Computed values

Q: What does PET-OMat-S (machine-learned potential) give for orthorhombic gallium aluminum arsenide GaAl₂As₃ (Imm2, #44)?
A: The lowest optical phonon at the zone centre (negative if imaginary) is 83.43 cm⁻¹.

Q: What does PBE+D3(BJ) give for hexagonal WSTe (P-6m2, #187)?
A: The lowest optical phonon at the zone centre (negative if imaginary) is 29.10 cm⁻¹.

Q: What does MACE-MPA-0 (machine-learned potential) give for monoclinic lanthanum scandium gallium oxide La₂ScGaO₆ (P2₁/c, #14)?
A: The lowest optical phonon at the zone centre (negative if imaginary) is 86.99 cm⁻¹.

Q: What does PBE give for tetragonal intermetallic MoRu (P4/mmm, #123)?
A: The lowest optical phonon at the zone centre (negative if imaginary) is 147.4 cm⁻¹.

Q: What does PET-OMat-S (machine-learned potential) give for tetragonal intermetallic Fe₂CoPd (P4/mmm, #123) (biaxial ε∥ = -1.5%, (001) plane)?
A: The lowest optical phonon at the zone centre (negative if imaginary) is 110.2 cm⁻¹.

Task: estimate the optB88-vdW result for orthorhombic intermetallic FeCoPtNi (Pmmm, #47).
Answer: lowest optical phonon at the zone centre (negative if imaginary) 127.3 cm⁻¹

Task: estimate the PET-OMAD-S (machine-learned potential) result for tetragonal GeBiSbSe₄ (I-4m2, #119).
Answer: lowest optical phonon at the zone centre (negative if imaginary) -113.7 cm⁻¹

Task: estimate the r2SCAN result for cubic intermetallic YAu₂Cd (Fm-3m, #225) (same cell size and shape as YAu₂In).
Answer: lowest optical phonon at the zone centre (negative if imaginary) 62.20 cm⁻¹

Q: What does PET-MAD-S 1.6 (machine-learned potential) give for trigonal Sn₇Ge₂Si₇ (P3m1, #156)?
A: The lowest optical phonon at the zone centre (negative if imaginary) is 20.10 cm⁻¹.

Q: What does MACE-MPA-0 (machine-learned potential) give for hexagonal HfCo₆Si₂Ge₄ (P-6m2, #187)?
A: The lowest optical phonon at the zone centre (negative if imaginary) is -47.48 cm⁻¹.

Q: What does WC give for HfPd2 (I4/mmm) (+2.4% biaxial strain in the (001) plane)?
A: The lowest optical phonon at the zone centre (negative if imaginary) is 124.1 cm⁻¹.

Task: estimate the r2SCAN result for N-melilite La₂Si₃N₄O₃.
Answer: lowest optical phonon at the zone centre (negative if imaginary) 76.43 cm⁻¹

Task: estimate the MACE-MPA-0+D3(BJ) (machine-learned potential) result for 2H-tungsten diselenide (uniaxial strain ∥ [0001]: -3.6%).
Answer: lowest optical phonon at the zone centre (negative if imaginary) 19.89 cm⁻¹

Q: What does MACE-MPA-0+D3(BJ) (machine-learned potential) give for rhombohedral magnesium metasilicate (R32, #155)?
A: The lowest optical phonon at the zone centre (negative if imaginary) is 213.2 cm⁻¹.

Task: estimate the r2SCAN result for tetragonal Ru₂GeSi (P4/mmm, #123).
Answer: lowest optical phonon at the zone centre (negative if imaginary) 133.4 cm⁻¹

Q: What does MACE-MPA-0 (machine-learned potential) give for rhombohedral bismuth ruthenium titanium oxide Bi₂RuTiO₆ (R3, #146)?
A: The lowest optical phonon at the zone centre (negative if imaginary) is 36.45 cm⁻¹.

Task: estimate the PET-OMAD-S (machine-learned potential) result for tetragonal lithium barium iodide Li₂BaI₄ (P-42m, #111).
Answer: lowest optical phonon at the zone centre (negative if imaginary) 25.35 cm⁻¹

Q: What does PBEsol+D3(BJ) give for orthorhombic InAlPSb (Pmm2, #25) (uniaxial strain ∥ [001]: -1.2%)?
A: The lowest optical phonon at the zone centre (negative if imaginary) is 59.28 cm⁻¹.

Task: estimate the SevenNet-l3i5 (machine-learned potential) result for monoclinic lithium gold hydride Li₂Au₃H₆ (C2/m, #12).
Answer: lowest optical phonon at the zone centre (negative if imaginary) -194.8 cm⁻¹

Q: What does PET-MAD-S 1.6+D3(BJ) (machine-learned potential) give for trigonal magnesium germanium nitride (P3m1, #156)?
A: The lowest optical phonon at the zone centre (negative if imaginary) is 170.0 cm⁻¹.

Task: estimate the SevenNet-0 (machine-learned potential) result for GaAlAsSb (Pmm2).
Answer: lowest optical phonon at the zone centre (negative if imaginary) 78.44 cm⁻¹

Task: estimate the PBEsol result for cristobalite-type boron arsenate (biaxial ε∥ = +2%, (110) plane).
Answer: lowest optical phonon at the zone centre (negative if imaginary) 189.3 cm⁻¹, mean electronic relative permittivity 3.062 and long-wavelength refractive index (mean over directions) 1.750
Experiment gives unstrained BAsO4 (tetragonal, I-4) a refractive index of 1.68 (at 589 nm).

Q: What does optB88-vdW give for hexagonal WMoSe₂Te₂ (P-6m2, #187) (uniaxial strain ∥ [1-100]: +2.25%)?
A: The lowest optical phonon at the zone centre (negative if imaginary) is 19.60 cm⁻¹.

Task: estimate the PBEsol result for cubic calcium tungsten oxide CaWO₃ (Pm-3m, #221).
Answer: lowest optical phonon at the zone centre (negative if imaginary) -73.85 cm⁻¹

Task: estimate the r2SCAN+rVV10 result for rhombohedral barium lanthanum tantalum oxide Ba₂LaTaO₆ (R-3, #148).
Answer: lowest optical phonon at the zone centre (negative if imaginary) 33.84 cm⁻¹

Task: estimate the PBE+D3(BJ) result for tetragonal CuIn₂PS₂ (I-4m2, #119) (remark: doubtful: differences from other cells or methods may come from unequal k-meshes, smearings or other settings).
Answer: lowest optical phonon at the zone centre (negative if imaginary) 54.89 cm⁻¹

Task: estimate the LDA result for trigonal CdZnSSe (P3m1, #156) (biaxial ε∥ = -1.5%, (0001) plane).
Answer: lowest optical phonon at the zone centre (negative if imaginary) 43.88 cm⁻¹

Task: estimate the MACE-MPA-0 (machine-learned potential) result for orthorhombic Ta₂AsP (Imm2, #44) (uniaxial strain ∥ [010]: +3%).
Answer: lowest optical phonon at the zone centre (negative if imaginary) 102.8 cm⁻¹

Q: What does PBE give for monoclinic Mg₄GeSiO₈ (C2/m, #12)?
A: The lowest optical phonon at the zone centre (negative if imaginary) is 163.9 cm⁻¹, the mean electronic relative permittivity is 3.241 and the long-wavelength refractive index (mean over directions) is 1.800.

Q: What does MACE-MPA-0 (machine-learned potential) give for SrPbSn2O6 (I-42m)?
A: The lowest optical phonon at the zone centre (negative if imaginary) is -96.92 cm⁻¹.

Task: estimate the rVV10 result for monoclinic niobium(V) oxybromide (C2/m, #12).
Answer: lowest optical phonon at the zone centre (negative if imaginary) 31.26 cm⁻¹

Q: What does SevenNet-l3i5 (machine-learned potential) give for a nanosheet of In₂TeSe (+1% in-plane uniaxial strain perpendicular to the shortest lattice vector)?
A: The lowest optical phonon at the zone centre (negative if imaginary) is 26.74 cm⁻¹.